Calculated properties

r²SCAN+rVV10 run on isolated slab with 8 metal-atom layers built from bulk P42/nmc HfO2 in the (100) orientation, indexed with a = 3.6 Å, b = 3.6 Å, c = 5.2 Å, 1 × (O → 2 F) per 37 Å² surface cell on each side (remark: not checked against measurements; it may have no barrier to the lower form; only metastable) finished: mean bond length of F bound to 1 cation (at the face with the higher vacuum level) = 1.90 Å, mean Bader charge of F bound to 1 cation (at the face with the higher vacuum level) = -0.69 e, ⟨dM–O⟩ for μ_3-O at the higher-E_vac surface = 2.08 Å, Bader charge averaged over O atoms bound to 3 cations on the face of higher vacuum level = -1.30 e
r²SCAN+rVV10 run on freestanding Hf0.5Zr0.5O2 membrane with (101) faces and 8 cation layers, derived from the polar oIII polymorph (Pca2_1), polar c axis, alternating Hf and Zr planes, 1×2 supercell, 3 F⁻ adsorbed on the positive surface and 3 O replaced by F on the negative surface per 74 Å² cell (remark: not checked against measurements) finished: mean bond length of F bound to 1 cation (at the polarization's positive face) = 1.92 Å, mean Bader charge of F bound to 1 cation (at the polarization's positive face) = -0.71 e, mean d(M–F_2c) at the P⁺ surface = 2.26 Å, mean QTAIM charge of F with 2 nearest-neighbour cations at the polarisation's positive face = -0.77 e, mean d(M–O_2c) at the P⁺ surface = 2.00 Å, mean QTAIM charge of O with 2 nearest-neighbour cations at the polarisation's positive face = -1.26 e
r²SCAN+rVV10 run on freestanding ZrO2 membrane with (111) faces and 4 cation layers, derived from the polar oIII polymorph (Pca2_1), P along c, 1 F⁻ adsorbed on the P+ surface and 1 F substituting for O on the P− surface per 46 Å² (remark: not checked against measurements) finished: mean bond length of F bound to 1 cation (at the polarization's positive face) = 1.98 Å, mean Bader charge of F bound to 1 cation (at the polarization's positive face) = -0.75 e, mean d(M–O_2c) at the P⁺ surface = 2.00 Å, mean QTAIM charge of O with 2 nearest-neighbour cations at the polarisation's positive face = -1.25 e, mean d(M–O_3c) at the P⁺ surface = 2.18 Å, mean QTAIM charge of O with 3 nearest-neighbour cations at the polarisation's positive face = -1.33 e